Computed values

- B4CaFe4 (P42/n, No. 86): r2SCAN net spin moment 0.00 μ_B/atom
- Be2H3NTe2 (Cmc21, No. 36): r²SCAN+rVV10 net spin moment 0.00 μ_B/atom